Computed values

the reaction CH4* → CH3* + H* on Ru(0001) precovered with 13.8 CH per nm² (1.02 nm² cell) was studied in harmonic transition-state theory on r²SCAN+rVV10//rev-vdW-DF2 (remark: the same calculation in rev-vdW-DF2 missed its lab check on clean surfaces' barriers), where its log₁₀ of the forward rate constant k$_f$ (s⁻¹) at 200 °C equals -7.8, its log₁₀ of the forward rate constant k$_f$ (s⁻¹) at 300 °C equals -4.7, its log₁₀ of the forward rate constant k$_f$ (s⁻¹) at 400 °C equals -2.5, its common logarithm of the rate constant of the back reaction in s⁻¹ per site, at 300 °C and unit coverages equals 11.3 and its log₁₀ of the reaction probability per gas-surface collision at 300 °C, without blocking by the layer equals -16.3.
Within binary-encounter-Bethe (BEB) theory on Hartree-Fock orbitals with an ωB97M-V threshold, gaseous GaH3(NH3) (name: amminetrihydridogallium) (remark: not checked against measurements) is found to have a Maxwell-averaged electron ionisation rate coefficient ⟨σv⟩ at T$_e$ = 2 eV of 3e-16 m³/s, a Maxwell-averaged electron ionisation rate coefficient ⟨σv⟩ at T$_e$ = 3 eV of 2.2e-15 m³/s, a Maxwell-averaged electron ionisation rate coefficient ⟨σv⟩ at T$_e$ = 5 eV of 1.3e-14 m³/s and a Maxwell-averaged electron ionisation rate coefficient ⟨σv⟩ at T$_e$ = 10 eV of 5.8e-14 m³/s.
Within r2SCAN, V_O with 2 added H near the m-HfO$_2$(001)/a-SiO$_2$ interface (1.5 Å into the monoclinic HfO2 from interface 1) (remark: one site in one model; a metastable level in HSE06; the passivant doesn't stay bonded at the defect; includes a wider rearrangement of the stack; its depth differs with its charge; the same calculation in HSE06 missed its lab check) is found to have a trap energy above the monoclinic HfO$_2$ valence band, +4/+3 transition of 2.29 eV.
Within optB88-vdW//rev-vdW-DF2, the reaction Al(CH3)F2* → Al(CH3)F* + F* on Al-terminated Al3Ta(110) (remark: this method puts whole depositions too far uphill) is found to have a reaction energy E$_{rxn}$, non-interacting separate adsorbates of 0.76 eV.
Within PBEsol + Landauer transport, the O-decorated Σ5 (310)[001] symmetric tilt grain boundary in bcc Mo (interstitial, 6.37 solute atoms per nm²) (remark: the same calculation in r2SCAN missed its lab check on pure metals' clean boundaries) is found to have an excess specific resistance relative to the clean boundary of 0.302 fΩ m², an ASR (area-specific resistance) of 0.939 fΩ m², a R̄ of 54.3 % and a ballistic Landauer conductance per unit area of 0.5783 ×10¹⁵ S/m².
Within harmonic transition-state theory on RPBE//rev-vdW-DF2, the reaction RuO4* → RuO3* + O* on Al-terminated RuAl(100) precovered with 2.8 CH3CH(CH2)CH3 per nm² (1.07 nm² cell) (remark: the surface itself rearranges; the layer rearranges into a higher form than its reference, and a lower one may exist; the barrier may be too high, as the path starts above the reactants' lowest state; no saddle, and the path may rise further; may be too fast, as any rise to the separated fragments isn't counted) is found to have a log₁₀ of the forward rate constant k$_f$ (s⁻¹) at 200 °C of 4.6, a log₁₀ of the forward rate constant k$_f$ (s⁻¹) at 300 °C of 6.1 and a log₁₀ of the forward rate constant k$_f$ (s⁻¹) at 400 °C of 7.2.
one Na atom on free-standing monolayer h-BN with a four-atom hole (one N and its three neighbours) whose 6 rim atoms each carry one H was studied in RPBE on r²SCAN+rVV10 geometries (remark: the same calculation in r2SCAN+rVV10 missed its lab check), where its adsorption energy at the most stable site, relative to the isolated atom (positive = bound) equals -0.02 eV, its transition-state energy relative to the isolated atom, for passage through the sheet equals 1.28 eV, its ΔE at the most stable site, relative to an adatom on the defect-free sheet equals 0.00 eV and its transition-state energy of through-layer migration, adatom on the pristine layer as reference equals 1.25 eV.
MoO2Cl2 adsorbed on a full inhibitor layer of benzotriazole (bound by benzotriazole + OH* → C6H4N3* + H2O; 2.1 per nm²), less one molecule per cell, on a-SiO$_2$ (4.1 OH/nm²) (1.45 nm² cell) was studied in HSE06-D3(BJ)//r²SCAN+rVV10 (remark: not checked against measurements; a better pose may have been missed; one patch of a glass that a learned potential made; the reference layer relaxed to a lower form; the slab has a lower form), where its non-dissociative adsorption energy (negative if bound) equals -0.82 eV.
the decomposition of chemisorbed or physisorbed HCHO to surface-bound CH$_2$ and O on Co/Si-terminated CoSi(100) was studied in r²SCAN+rVV10//rev-vdW-DF2 (remark: the same calculation in rev-vdW-DF2 missed its lab check; the energy of spin polarization is rev-vdW-DF2's; the slab's lower magnetic state isn't used), where its barrier height from the adsorbed reactant to the transition state equals 0.69 eV and its TS energy vs. gas-phase reactant equals -1.02 eV.
A defect pair of manganese on the gallium site and a vacant gallium site in hexagonal GaN (net spin 5 μB at charge 0 and 4 μB at charge -1) was studied in HISS (remark: the spin is unsure; such values missed their lab check), where its structural relaxation energy of the q = 0 state from the atomic positions of the q = -1 state equals 0.70 eV, its Huang–Rhys factor S for relaxation in charge state 0 from the geometry of charge state -1 equals 17, its effective phonon energy ħΩ in charge state 0, along the 0/-1 configuration coordinate equals 37 meV, its structural relaxation energy of the q = -1 state from the atomic positions of the q = 0 state equals 0.74 eV, its Huang–Rhys factor S for relaxation in charge state -1 from the geometry of charge state 0 equals 17 and its effective phonon energy ħΩ in charge state -1, along the 0/-1 configuration coordinate equals 39 meV.
A free-standing 0.19 nm thick (0001) film of Pd$_2$Si (space group P-62m) (1 atomic layer, both faces Pd/Si-terminated and cut 1.75 Å above the next Pd/Si layer, 300 K, current along [11-20]) was studied in PBEsol + non-self-consistent spin-orbit coupling on rescaled r²SCAN geometries (remark: not checked against measurements), where its width-normalised Sharvin conductance G$_{Sh}$/W equals 2.97 G₀/nm, its ballistic electrical conductance divided by cross-section area equals 1.19 ×10¹⁵ S/m², its ballistic G/A as a fraction of the bulk value equals 3.40 and its relative conductivity σ/σ$_{bulk}$ (constant-τ approximation, same τ for both) equals 3.81.
Substitutional calcium in Ir (space group Fm-3m) was studied in PBEsol + defect scattering theory (remark: spin-orbit coupling would change it), where its residual resistivity increase per at.% of defects, dilute limit equals 3.88 μΩ cm per at.%.
Within PBE0-D3(BJ)//ωB97X-D3(BJ), PtBr(CO)$_2$ → Pt(CO)$_2$ + Br (gas phase) (remark: not checked against measurements) is found to have a bond dissociation energy D_0 of 1.73 eV.
An O atom (bonded to 2 In and 1 Zn at 1.97 to 2.21 Å) in amorphous In-Zn oxide (In:Zn = 2:1) (defect-free, quenched sample 2) was studied in LAK on r²SCAN geometries (remark: such values missed their lab check; a learned potential made the glass), where its ¹⁷O quadrupole coupling constant (C_Q) equals 2.25 MHz.
Within PBEsol, P at the Σ9 (221)[1-10] symmetric tilt grain boundary in fcc Rh (one solute atom per 0.87 nm²) (remark: the same calculation in r2SCAN missed its lab check) is found to have a solute segregation energy to the lowest-energy site from a substitutional site in bulk Rh (negative if bound) of -1.65 eV.
The reaction AsH3(g) → AsH2* + H* (dissociative adsorption; AsH2 goes to the Ga atom and H to the P atom) at two bonded surface atoms (bare Ga and bare P) on clean In0.5Ga0.5P(110) (1.36 nm² cell) was studied in HSE06-D3(BJ)//r²SCAN+rVV10 (remark: not checked against measurements; one random arrangement of the alloy), where its adsorption energy before reaction (negative if bound) equals -0.82 eV and its energy change on going from the separated reactants to the product equals -1.16 eV.
Within r²SCAN+rVV10, the reaction N-SiH(NMe2)2* + H → N-SiH(NMe2)* + HNMe2 (ligand's removal by a hydrogen atom; following N-H* + SiH(NMe2)3 → N-SiH(NMe2)2* + HNMe2; the grafted Si is bonded to one NH of the surface) on NH$_2$/NH-terminated β-Si$_3$N$_4$(0001) (6.0 NH$_2$ nm⁻², 6.0 NH nm⁻²) (1.50 nm² cell) (remark: the saddle covers only part of the step) is found to have a zero-point vibrational contribution to the activation energy out of the adsorbed precursor state of 0.03 eV and a ΔE$_{ZPE}$ of the TS with respect to the separated reactants of 0.12 eV.
a pair of neutral As and Re atoms in vacuum (lowest electronic state found, relative to the separate atoms) was studied in scalar-relativistic r²SCAN (remark: not checked against measurements; lacks spin-orbit coupling, which matters here), where its potential energy of interaction with the atoms 1.6 Å apart equals 8.988 eV, its potential energy of interaction with the atoms 1.8 Å apart equals 0.515 eV, its potential energy of interaction with the atoms 2 Å apart equals -2.302 eV and its potential energy of interaction with the atoms 2.2 Å apart equals -2.808 eV.
the gas-phase dissociative ionization e⁻ + nHexNH2 → CH3CH2CH2CH2CH2CHNH2⁺ + H + 2 e⁻ (parent molecule: hexylamine) was studied in r²SCAN-D4//ωB97X-D3(BJ), where its thermodynamic energy threshold E$_{thr}$ at 0 K equals 9.24 eV.
Ga on Ta's site in B-Ta2O5 (space group C2/c) was studied in DD-RSH-CAM, where its ZPL of the conduction-band-to-defect transition (initial charge state -1) equals 3.46 eV, its Franck-Condon shift d$_{FC}$ for capture of an electron by a center of charge -1 equals 1.99 eV, its avg. phonon energy (e⁻ capture at q = -1) equals 50 meV, its lower limit of the Huang-Rhys parameter for electron capture at q = -1 equals 39.9, its configuration-coordinate crossing-point barrier for electron capture by the -1 charge state equals 0.27 eV and its photoluminescence peak energy for radiative recombination of a conduction-band electron with the defect in charge state -1 equals 1.47 eV.
Cl migration by the interstitial mechanism in CuAu-I ordered InGaAs2 (space group P-4m2) (an ordered alloy, path: the lowest for long-range travel within one plane, charge +1) was studied in r2SCAN (remark: a rival form or path lies close; not checked against measurements), where its migration barrier at a hydrostatic volumetric strain of -1.5% equals 1.189 eV, its migration barrier at a hydrostatic volumetric strain of +1.5% equals 1.160 eV, its diffusion barrier at -2% equibiaxial strain in the (001) plane equals 1.280 eV, its diffusion barrier at +2% equibiaxial strain in the (001) plane equals 1.071 eV, its migration energy at -1% strain under uniaxial stress along [100] of the tetragonal cell, most favorable orientation equals 1.189 eV and its migration energy at +1% strain under uniaxial stress along [100] of the tetragonal cell, most favorable orientation equals 1.140 eV.
A Ga atom (bonded to 4 O; to 5 O without the defect; 3.73 Å from the defect) at interstitial H (charge -1; as H on metal; nearest metals Ga at 1.6 Å, Ga at 2.4 Å, Zn at 2.5 Å, Zn at 3.0 Å and In at 3.5 Å) in amorphous indium gallium zinc oxide with an atomic ratio of In:Ga:Zn = 2:2:1 was studied in r2SCAN (remark: such values missed their lab check; a learned potential made the glass; usually not the lowest form at this charge; includes a lasting rearrangement of the glass; the sign means little, as η is near 1), where its ⁷¹Ga quadrupole coupling C_Q (eQV_zz/h) equals -14.2 MHz and its EFG asymmetry parameter η equals 0.92.
Within a collision-limit estimate on ωB97M(2)//PBE0-D3(BJ), the gas-phase reaction Ta(NtBu)(OMe)3 → Ta(NtBu)(OMe)2 + OMe (remark: not checked against measurements) is found to have an upper-limit estimate of log10(k$_∞$ / s⁻¹) at T = 200 °C of -31.4, an upper-limit estimate of log10(k$_∞$ / s⁻¹) at T = 300 °C of -22.2 and an upper-limit estimate of log10(k$_∞$ / s⁻¹) at T = 400 °C of -15.8.
gaseous InH2Ph⁺ (doublet, cation of: dihydrido(phenyl)indium) was studied in ωB97X-D3(BJ), where its energy of zero-point vibrations equals 2.764 eV.
the gas-phase reaction InMe2(NSi2H6) → InMe2 + NSi2H6 (NSi2H6: disilylamido) was studied in ωB97M(2)//PBE0-D3(BJ) (remark: not checked against measurements), where its bond dissociation enthalpy at 298 K equals 371.3 kJ/mol.
Within HISS, Zn on Si's site next to a vacancy of Si in diamond cubic Si (space group Fd-3m) (net spin 1 μB at charge -1 and 2 μB at charge -2, in a metastable form at charge -2) (remark: it has rearranged away from the named sites; the spin is unsure; such values missed their lab check) is found to have a photon energy of vertical emission on electron capture at charge -1, if radiative of 0.10 eV, an E$_{abs}$ for electron photoemission to the conduction band from q = -2 (vertical) of 0.42 eV, a vertical transition energy for radiative hole capture, initial charge state -2 of 0.99 eV and a vertical optical transition energy for hole ionization at q = -1 of 1.32 eV.
Within r²SCAN on r²SCAN+rVV10 geometries, a C atom (bonded to 3 H and C; one of 2 alike) of intact adsorbed iPrOH on bare amorphous InGaZnO$_4$ substrate (coverage 0.86 per nm²) (remark: one small patch, and a learned potential made the glass) is found to have a Bader charge on C in the ground state of 0.08 e, a final-state partial charge on C from Bader analysis, including the charge of the core hole of -1.13 e, a change in adsorbate Bader electron population from the ground state to the core-hole state (overestimates electron transfer) of 0.10 and a range of initial-state C 1s core-level shifts among like atoms (max − min) of 0.12 eV.
Within B2GP-PLYP-D3(BJ)//ωB97X-D3(BJ), the gas-phase dissociative electron attachment e⁻ + Rh(MeCp)(CO) → Rh(MeCp)⁻ + CO (remark: not checked against measurements; a ground state's spin is unsure) is found to have a thermodynamic energy threshold E$_{thr}$ at 0 K of 1.80 eV.
Within vdW-DF2, SiMe4 adsorbed on bare NiSi(010), in the setting Pnma, whose b is the shortest axis (coverage 0.89 per nm², intact) (remark: not checked against measurements; the thin slab distorts; the surface is metastable, as it has a lower form) is found to have an adsorption energy E$_{ads}$ (negative = exothermic) of -0.34 eV.
Lu on Al's site paired with one Al vacancy in Al$_3$Lu (space group Pm-3m) was studied in RPBE (remark: the same calculation in r2SCAN missed its lab check on diffusion in compounds), where its diffusion barrier equals 0.98 eV and its activation energy for diffusion (formation + migration), stoichiometric crystal at 300 °C equals 3.84 eV.
the polar dissociation of an isolated BH$_2$(SiH$_3$) molecule to BH(SiH$_3$)⁺ and H⁻ by electron impact was studied in PBE0-D3(BJ)//ωB97X-D3(BJ) (remark: not checked against measurements), where its thermodynamic energy threshold E$_{thr}$ at 0 K equals 11.23 eV.
Cu-Al divacancy in Al$_3$Cu$_2$ (space group P-3m1) was studied in r2SCAN (remark: this method missed its lab check on diffusion in compounds; its lowest form is 2 × Cu vacancy plus Cu on Al's site), where its effective defect formation energy in the stoichiometric compound at 300 °C equals 0.58 eV.